DFT results

BaLaCoRuO₆ (R3) by r2SCAN+U -> magnetization M 0.00 μ_B/atom
PdIr₂S₄ (palladium iridium sulfide) (P2₁/c) by r2SCAN+rVV10 -> crystal density 8.83 g/cm^3, cohesive energy 5.06 eV per atom
Sr₇Fe₂Al₂Ti₄As₂O₁₇ (I4/mmm), u: 7.2, double counting: fixed, bands: pbesol, kelvin: 600 by PBEsol+DMFT at 600 K with U = 7.2 eV and a fixed double counting, paramagnetic -> gap in the paramagnetic DMFT spectral function 0.0 eV, DMFT mass enhancement 1/Z 3.06, DMFT electronic specific heat coefficient per formula unit 26.5 mJ/(mol K²), largest long-lived local moment along one axis in paramagnetic DMFT 1.29 μB, largest DMFT instantaneous local moment m_inst along the spin quantisation axis 2.17 μB
AlRuO₃ (aluminum ruthenium oxide) (C2/m) by DFT-r2SCAN -> calculated energy band gap 0.61 eV